First-principles data

[rev-vdW-DF2] the reaction CH2NCH2* → CH2N* + CH2* on Hf/N-terminated HfN(100) (remark: this method missed its lab check; the program warned about an electronic state): energy barrier for the surface reaction from the adsorbed initial state = 1.07 eV